Computed values

Formula	Symmetry	System	Method	Remark	Result
substitutional Sc at the Ni site 1.7 Å below the Ni/Si-terminated NiSi(111) surface	-	Sc relaxes to an off-site position, axes chosen so that b < a < c	rev-vdW-DF2	this method missed its lab check on pure metals; a host atom moved far off its site; metastable, as a structure with a displaced host atom lies lower; reference state: metastable, as a structure with a displaced host atom lies lower	segregation energy (from the like site 4.0 Å deep, negative if this site is favored) -1.25 eV
Zr	P63/mmc	interstitial F at the I2 stacking fault on (0001)	r2SCAN	not checked against measurements	segregation energy (on the lowest site in the fault, negative if bound) -0.138 eV
In at one N site 0.8 Å deep in the N-terminated ε-TaN(10-11) slab	-	In moves off-site on relaxation	BEEF-vdW on rescaled rev-vdW-DF2 geometries	the same calculation in rev-vdW-DF2 missed its lab check on pure metals; reference state: metastable, as a structure with a displaced host atom lies over 1 eV lower	segregation energy (from the like site 4.8 Å deep, negative if this site is favored) -9.28 eV
substitutional Ti on one Al site 2.9 Å below the Al-terminated NiAl(100) surface	-	-	RPBE on rescaled rev-vdW-DF2 geometries	the same calculation in rev-vdW-DF2 missed its lab check on pure metals	segregation energy (from the like site 5.7 Å deep, negative if this site is favored) -0.15 eV
platinum (Pt)	Fm-3m, cubic	Ga substituting for Pt at the unstable stacking fault for 1/6[11-2] slip on (111)	PBEsol on r2SCAN geometries	not checked against measurements	segregation energy (on the site nearest the fault plane, negative if bound) -0.023 eV; segregation energy (on the lowest site near the fault, negative if bound) -0.041 eV
ZnS	F-43m	Cl on S's site at the intrinsic stacking fault on (111), charge +1	HSE06 on r2SCAN geometries	not checked against measurements	segregation energy (on the site nearest the fault plane, negative if bound, from the side of the polar fault on which the guest's energy is lower) 0.005 eV; segregation energy (on the lowest site near the fault, negative if bound, from the side of the polar fault on which the guest's energy is lower) -0.011 eV
scandium trialuminide (Al₃Sc)	Pm-3m, cubic	gallium on an aluminum site at a coherent twin boundary (CTB) on (111), twin and matrix are mirror images	PBEsol on rescaled r2SCAN geometries (VASP)	not checked against measurements	segregation energy (on the site nearest the fault plane, negative if bound) -0.034 eV
one C atom in Ti(0001) (substitutional site, top surface layer)	-	C moves off-site on relaxation	rev-vdW-DF2	this method missed its lab check on pure metals; magnetic, but relaxed without spin; reference state: metastable, as a structure with a displaced host atom lies over 1 eV lower	segregation energy (from the like site 4.5 Å deep, negative if this site is favored) -1.45 eV
gold (Au)	Fm-3m, cubic	nitrogen interstitial at a coherent twin boundary (CTB) lying on (111)	PBEsol on rescaled r2SCAN geometries (VASP)	not checked against measurements	segregation energy (on the lowest site in the fault, negative if bound) -0.083 eV
Ta	Im-3m	Zr on Ta's site at the top of the slip by 1/2[1-11] on (110)	PBEsol on r2SCAN geometries	not checked against measurements	segregation energy (on the site nearest the fault plane, negative if bound) -0.269 eV
indium phosphide (InP)	F-43m, cubic	Fe_In at the (110) APB, laterally displaced from the ideal structure, net charge 0 e (e > 0)	r2SCAN	not checked against measurements; an electronic state is unsure; the reference site may not be converged; the guest's magnetic state differs between sites	segregation energy (on the site nearest the fault plane, negative if bound) 0.004 eV
AlSb	F-43m	interstitial Cu at the intrinsic stacking fault on (111), charge +1	PBEsol on rescaled r2SCAN geometries (VASP)	not checked against measurements; uncertain by about 0.005 eV from the potential step across the fault	segregation energy (on the lowest site in the fault, negative if bound, from the side of the polar fault on which the guest's energy is lower) -0.066 eV